Cl_ad on the (111) face of Rh, 1.8 Cl atoms/nm², most stable site by BEEF-vdW on rescaled rev-vdW-DF2 geometries (remark: the same calculation in rev-vdW-DF2 missed its lab check on pure metals) -> E_ads of Cl vs. HCl(g) − ½ H2(g), negative if exothermic -1.09 eV
amorphous Ga-Zn oxide (Ga:Zn = 2:1), Ga atom (bonded to 4 O; 3.13 Å from the defect) at interstitial H (charge +1; as a hydroxyl; nearest metals Ga at 2.4 Å, Zn at 2.5 Å, Ga at 2.6 Å, Ga at 3.0 Å and Ga at 3.1 Å) by HSE06 on r²SCAN geometries (remark: such values missed their lab check; a learned potential made the glass) -> ⁷¹Ga NMR quadrupolar coupling parameter C_Q -9.1 MHz
gaseous BH(OtBu), name: (tert-butoxo)hydridoboron by G0W0@ωB97X-D3(BJ)//ωB97X-D3(BJ) (remark: not checked against measurements) -> ionization energy of occupied level 13, counted from the highest, degenerate levels grouped 16.0 eV, ionization energy of occupied level 14, counted from the highest, degenerate levels grouped 17.1 eV, ionization energy of occupied level 15, counted from the highest, degenerate levels grouped 19.9 eV, ionization energy of occupied level 16, counted from the highest, degenerate levels grouped 22.9 eV, ionization energy of occupied level 17, counted from the highest, degenerate levels grouped 25.7 eV, ionization energy of occupied level 18, counted from the highest, degenerate levels grouped 31.9 eV
surface reaction SiH2I2(ads) → SiH2I(ads) + I(ads) on Ni/Si-terminated NiSi(111) initially covered with CO at 8.6 per nm², 1.16 nm² cell by harmonic transition-state theory on RPBE//rev-vdW-DF2 (remark: the layer rearranges into a higher form than its reference, and a lower one may exist) -> log10 of the reactive uptake coefficient at 300 °C, excluding site blocking by the layer -31.6
gas-phase dissociation LaH(NEtMe)2⁺ → La(NEtMe)2⁺ (rearranged) + H by ωB97M-V//ωB97X-D3(BJ) (remark: not checked against measurements) -> dissociation energy (T = 0 K) 0.65 eV
Pt(111) (clean surface), C atom (bonded to 3 H and N; one of 6 alike) of intact adsorbed HfCp(NMe2)3, coverage 0.94 per nm² by RPBE ΔSCF on r²SCAN+rVV10 geometries (remark: not checked against measurements) -> chemical shift ΔEb of the C 1s core level, vacuum-referenced by adding the adsorbate-free surface's work function, relative to C bound to 3 H and N in an isolated HfCp(NMe2)3 molecule 0.03 eV
alpha-quartz silicon(IV) oxide, defect pair of F at an interstitial site and an Al-on-Si substitution, net spin 1 μB at charge -1 and 0 μB at charge -2 by DFT (r2SCAN) (remark: it has rearranged away from the named sites; the pair isn't bound at some charges; such barriers missed their lab check, and real ones can be far lower) -> classical thermal barrier for electron capture from the 1D configuration-coordinate model, starting charge state -1 0.35 eV, Marcus barrier height for electron trapping at the defect with charge -1 0.82 eV
beta-gallium sesquioxide (space group C2/m, #12), defect pair of a Zn-on-Ga substitution and a Be-on-Ga substitution, in its lowest form at each charge by hybrid DFT (HSE06) (remark: the pair may not be bound; not checked against measurements) -> relaxation volume for q = -2, EF at the VBM -2.2 Å³, defect relaxation volume in charge state -2 at EF = E_CBM -17.0 Å³, slope of defect formation energy vs. (001) biaxial tensile strain, charge state -2, Fermi level at VBM 29 meV/%, rate of change of formation energy with axial tensile strain, stress applied along [100] only, charge -2, electron chemical potential at the valence band maximum -9 meV/%